YNi₄In₆ (space group I4̄2m) | r2SCAN | states at the Fermi level per eV per atom of its element (Y 4d): 0.33 | states at the Fermi level per eV per atom of its element (Ni 3d): 0.40 | states at the Fermi level per eV per atom of its element (In 5s): 0.018 | states at the Fermi level per eV per atom of its element (In 5p): 0.16